Computed values

In4AlGaSb6 in #156 (biaxial ε_∥ = -0.8%, (0001) plane) was studied in PBE, where its a equals 4.567 Å, its cell length c equals 45.15 Å, its mass density equals 5.238 g/cm^3, its avg. NN distance r_NN equals 2.774 Å, its smallest first-neighbour distance of gallium equals 2.700 Å and its maximum first-shell bond length around gallium equals 2.754 Å. Mg3FeSi2O8 in Pmc21 (+0.75% uniaxial strain along [010]) was studied in r2SCAN, where its a equals 6.007 Å, its unit cell dimension b equals 4.785 Å, its cell length c equals 10.21 Å, its mass density equals 3.542 g/cm^3, its avg. NN distance r_NN equals 1.756 Å and its smallest first-neighbour distance of magnesium equals 2.051 Å.